DFT results

We ran PBEsol on Al6GaBP8 (space group F-43m) (remark: doubtful) and found that its εs is 11.
We ran LDA on ordered SrSe0.25S0.75 (space group Pm-3m) and found that its εs is 12.